First-principles data

HSE06+D3 run on MgSnSi2O6, two-dimensional (2D) nanosheet, bilayer, parallel stacking, Sn over Si (remark: doubtful) finished: electron affinity (EA) = 0.68 eV
r2SCAN+rVV10 run on Ti2CoSb (P21/m) finished: formation energy per atom = -0.40 eV per atom
r2SCAN+D3(BJ) run on Ge2BiAsSe2 (P21/m), 2 + 2 superlattice finished: average distance d_avg from Bi to the 3 nearest atoms = 2.734 Å, average distance d_avg from As to the 3 nearest atoms = 2.602 Å
BEEF-vdW run on ZrTaSiGe3 (Pmm2), m/n superlattice, m = 1, n = 1 (remark: doubtful: it includes the strain energy of another functional's geometry) finished: formation energy per atom = -0.22 eV per atom